Simulation summary

We ran r2SCAN+rVV10 on the In–Sb exchange defect in InSbS₃ [No. 62] (charge: 0) and found that its E_f (close antisite pair) is 1.07 eV.
We ran HSE06 on B on Si's site next to C on Si's site in β-Si3N4 [P63/m] and found that its binding energy E_b for (B_Si–C_Si)⁺ from B_Si⁰ + C_Si⁺ (positive means attraction) is 0.70 eV, its binding energy E_b for (B_Si–C_Si)⁰ from B_Si⁰ + C_Si⁰ (positive means attraction) is 0.55 eV, its binding energy E_b for (B_Si–C_Si)⁻ from B_Si⁻ + C_Si⁰ (positive means attraction) is -0.06 eV, its binding energy E_b for (B_Si–C_Si)²⁻ from B_Si⁻ + C_Si⁻ (positive means attraction) is -0.17 eV and its binding energy E_b for (B_Si–C_Si)³⁻ from B_Si⁻ + C_Si²⁻ (positive means attraction) is -0.77 eV.
When the (0001) facet of MnTi₂S₆ [No. 164] (outermost layer S, subsurface Ti, S, S and Mn, from the bulk band edges) is calculated with HSE06, the E_vac − E_CBM is 5.64 eV.
When a substitutional magnesium impurity at the scandium site in BiScS₃ [No. 11] is calculated with DD-RSH-CAM (remark: further charges may be stable), the charge-state transition level (+/-) referenced to the VBM is 0.08 eV and the charge-state transition level (+/-) under the CBM is 1.94 eV.
When the (0 0 1) facet of SrSn₄ [No. 63] (outermost layer half a plane of Sn, subsurface Sn and SrSn) is calculated with r2SCAN, the γ_surf is 0.50 J/m².
Experiment gives GaAs (F-43m) a defect level below the conduction band of 6 meV (for S, donor). When a substitutional sulfur impurity at the arsenic site in GaAs is calculated with DD-RSH-CAM (remark: further charges may be stable), the charge-state transition level (+/0) under the CBM is 0.00 eV.
When the (0 1 0) facet of PdAuF₄ [No. 15] (outermost layer half a plane of Au, subsurface 2 F) is calculated with r2SCAN, the γ_surf is 0.35 J/m².
When the (1 0 0) facet of Sr(OH)₂ [No. 62] (outermost layer H, subsurface H and O, from the bulk band edges) is calculated with r2SCAN, the ionization potential (IP) is 5.19 eV.
We ran r2SCAN on the (1 0 0) facet of Sr₃Pt₄Al₄ [No. 217] (outermost layer 2 Pt, subsurface 2 Al) and found that its γ_surf is 1.18 J/m².
When the (1 0 -1) facet of SrMgCo₂F₈ [No. 10] (outermost layer F, subsurface F and 2 F, from the bulk band edges) is calculated with r2SCAN+U, the E_vac − E_CBM is 2.73 eV.
We ran r2SCAN with HSE06 band edges on an yttrium self-interstitial in YAlO₃ [No. 62] and found that its no. of unpaired electrons for defect charge +3 is 0.00, its no. of unpaired electrons for defect charge +2 is 1, its no. of unpaired electrons for defect charge +1 is 0.00, its no. of unpaired electrons for defect charge 0 is 1, its no. of unpaired electrons for defect charge -1 is 0.00 and its no. of unpaired electrons for defect charge -2 is 1.
When the (0 0 1) facet of ZrSiS [No. 129] (outermost layer S, subsurface Zr) is calculated with r2SCAN, the γ_surf is 0.36 J/m².
We ran HSE06 on a substitutional lanthanum impurity at the calcium site in CaMgSi [No. 62] and found that its charge-state transition level (+/0) referenced to the VBM is 0.28 eV and its charge-state transition level (+/0) under the CBM is 0.01 eV.
When TbCoC₂ [No. 38] is calculated with r2SCAN, the formation enthalpy is -0.40 eV/atom.
We ran r2SCAN on the (14-50) facet of BaIrF₆ [No. 148] (outermost layer F (out of BaIrF₂), subsurface half a plane of F, half a plane of F, BaIrF (out of BaIrF₂) and 2 F) and found that its energy of filled surface states above the top of the valence band is 0.26 eV and its directionally averaged tensile surface stress is 0.4 N/m.
We ran r2SCAN on the (1 1 1) facet of RuSeS [No. 198] (outermost layer 3 S, subsurface Se) and found that its vacuum work function is 5.51 eV.